DFT results

compound, symmetry, theory, electron-phonon resistivity at 300 K [μΩ·cm]
LaYSnSe (lanthanum yttrium tin selenide), "R3m, rhombohedral", GGA-PBEsol, 63.0